Formula; Space group; Method; Remark; Total energy with respect to the Fdd2 structure [meV atom⁻¹]
germanium diselenide (GeSe2); P6_3/mmc, No. 194; r²SCAN; doubtful: it includes the strain energy of another functional's geometry; 425.7